adsorbate-free β-phase Mo2N(001), ordered monolayer of the carboxylic acid C19H38O2 (R-COOH → RCOO* + ½ H2, R = octadecyl), coverage 5.54 molecules nm⁻², 1 per surface cell by optB88-vdW on rev-vdW-DF2 geometries (remark: not checked against measurements; r2SCAN+rVV10's magnetism here may be an artefact; the uncoated surface has a lower, rebuilt form) => SAM formation energy per molecule vs the unfunctionalized surface and gas-phase precursor (negative if exothermic) -4.56 eV
Si–N bond cleavage in Si(NH2)(OH)2-NHSiH3 (a silicon nitride cluster model) by OH⁻ with N(CH3)4⁺ in aqueous solution, extra explicit H2O: 3, etchant: 1 mol/L, preassociated, mechanism: associative by LC-ωPBE-D3(BJ)/SMD//B3LYP-D4 (remark: this method missed its lab check; the change with temperature is unreliable; probably overstates the barrier, as another protonated group would leave first; ωB97M-V's Si-N barriers are far below those from measured etch rates) => per-bond log10 TST rate (rate in s⁻¹) for 1 M preassociated etchant at T = 80 °C 3.4
4H-SiC(0001), with one OH on each top Si atom, ordered monolayer of the silanetriol C11H26O4Si (O-H* + R-Si(OH)3 → O-Si(OH)2R* + H2O, R = 11-hydroxyundecyl) by BEEF-vdW on rev-vdW-DF2 geometries (remark: this kind of calculation missed its lab check; on the hexagonally stacked one of this polytype's two terraces; the silanes aren't cross-linked) => surface density that minimises the energy per adsorbed molecule (3.49, 4.07 and 4.88 compared) 3.49 molecules/nm²
reaction Ru(CO)5(g) + Al(CH3)3(g) → RuAl(s) + 3/2 C2H6(g) + 5 CO(g) by ωB97M-V with measured sublimation enthalpies and rev-vdW-DF2's formation energy of the solid (remark: this method missed its lab check) => change in enthalpy on reaction, ΔH, at 298 K -0.46 eV
C adatom over second-layer C, dangling bond backed by three Si, near the nitrogen-treated SiO2 interface on polar 4H-SiC, 0.5 Å into the amorphous SiO2 from interface 1, the Si face, (0001), of 4H-SiC against nitrided SiO2, total charge 0, reaction: C-H → bare C + H in a nearby bond by HISS (remark: one path at one site in one model; the same calculation in HSE06 missed its lab check) => ΔE_rxn 5.17 eV
polar orthorhombic (Pca21) ZrO2 with N on 3.12% of the anion sites and H on 3.12% of the anion sites, zero stress, Zr32O60N2H2 supercell, homogeneous switching via Pbcm with O atoms crossing the cation planes by LDA (remark: the same calculation in r2SCAN+rVV10 missed its lab check; real films switch at far lower fields) => homogeneous-switching coercive field from the path's steepest slope, forward 16.2 MV/cm, Ec,int from the path's maximum slope, backward direction 15.8 MV/cm
a Si vacancy near the interface of SiO2 on Si(001) (model 3), 2.1 Å into the Si from interface 1, at a site bonded to 4 Si by HSE06 (remark: one site in one model; shallow levels aren't counted; the defect moves or rebonds away from this site; includes a wider rearrangement of the stack; its rebonding leaves an atom further out short of a bond) => equilibrium charge state at EF = E_VBM of Si 1 e, charge state of lowest formation energy at the Si conduction band minimum -1 e
zinc-blende AlP (F-43m), interstitial F, charge -1, no free-carrier scattering, 1e20 defects/cm³, 300 K, relaxation-time approximation by HSE06 (partly with r2SCAN force constants) + T-matrix and Boltzmann transport (remark: the same calculation in r2SCAN missed its lab check on dopants that give free carriers; the defect's scattering is probably a little low; rough, as an atom is too loosely held to be harmonic) => phonon frequency at 50% cumulative lattice thermal conductivity 3.3 THz, phonon mean free path (MFP) at which cumulative κ reaches 50% of the total 93 nm
amorphous indium-zinc oxide (2:1 In:Zn), O atom (bonded to 4 In; 3.76 Å from the defect) at an O vacancy (charge +2; the missing O was bonded to 3 In and 1 Zn; nearest metals In at 2.0 Å, Zn at 2.4 Å, In at 2.5 Å, In at 2.6 Å and Zn at 3.2 Å) by r2SCAN (remark: such values missed their lab check; a learned potential made the glass) => ¹⁷O C_Q 2.41 MHz, asymmetry parameter η of the electric field gradient tensor 0.00
uncovered (111) face of copper, B atom (in B2H5; bonded to 3 H and B, and to 3 Cu of the surface) of the adsorbed product of the step B2H6 → H* + B2H5* (B2H6 dissociates at its B-H bond), θ = 1.14 nm⁻² by RPBE ΔSCF on r2SCAN+rVV10 geometries (remark: its lab check passed, but had no case like this; the product may have lower forms) => B 1s BE (vs. EF, one-point calibration to experiment) 189.94 eV
V_O near the SiO2/GaN interface on the polar faces of GaN, 3.0 Å into the amorphous SiO2 from interface 1, the Ga face, (0001), of GaN against SiO2, total charge 0, reaction: among the atoms of Si-Si + a free H atom, a step that breaks Ga-O and forms Si-H by r2SCAN (remark: one path at one site in one model; a more direct path may be much lower; the start was held apart, and is no minimum; a doubtful saddle; no saddle lies above both ends; not checked against measurements) => Ea (forward) 0.00 eV
Ge-site-doped SiGe (F-43m) with 7.3×10²⁰ Be atoms per cm³ (3.12% of that sublattice), ordered alloy, neutral dopants in a periodic supercell, undoped r2SCAN lattice parameters, without SOC by TASK on r2SCAN geometries (remark: the same calculation in HSE06 missed its lab check) => calculated doping-induced band gap change between the host-like band edges -0.105 eV